DFT results

With r²SCAN on r²SCAN+rVV10 geometries, we obtain for a surface Si atom (bonded to 4 Ni and Si, and to N of the adsorbate; level with the adsorbate-free surface's top heavy atom) beside intact adsorbed HNEt2 on NiSi(010) (clean surface, Pnma indexing, b = shortest axis) (surface coverage 0.89 nm⁻²) (remark: the thin slab distorts; the surface is metastable, as it has a lower form) a Bader atomic charge q(Si) in the electronic ground state of 0.74 e and a Bader charge on Si in the core-hole state, including the charge of the hole of 0.00 e.
With r²SCAN on r²SCAN+rVV10 geometries, we obtain for a surface Si atom (bonded to H and 3 Si; 2.9 Å below the adsorbate-free surface's top heavy atom) beside reacted H2O2 (split into 2 × OH (on Si)) on OH/H-terminated Si(100)-(2×1) (one of each per dimer, all OH on the same side of the dimer row) (surface coverage 0.85 nm⁻²) (remark: other products may be lower) a Bader atomic charge q(Si) in the electronic ground state of 0.56 e and a Bader charge on Si in the core-hole state, including the charge of the hole of -0.81 e.
With r2SCAN, we obtain for interstitial Au in beta-Si3N4 (P63/m) (charge +1, atom: Si with 4 N at 1.71 to 1.78 Å, 2.7 Å from the defect) a ground-state q_Bader(Si) of 3.07 e and a Si Bader charge variation ΔQ with respect to the perfect lattice of -0.01 e.
Calculations on a surface Si atom (bonded to 4 O, and to O of the adsorbate; 1.5 Å below the adsorbate-free surface's top heavy atom) beside intact adsorbed MeSO3H on dried amorphous SiO2, with strained, exposed Si and 1.4 free OH per nm² (coverage 0.69 per nm²) with r²SCAN on r²SCAN+rVV10 geometries (remark: one small patch, and a learned potential made the glass; the surface is metastable, as it has a lower form; at best metastable, as a reacted form is lower) yield a Bader atomic charge q(Si) in the electronic ground state of 3.23 e and a Bader charge on Si in the core-hole state, including the charge of the hole of 3.37 e.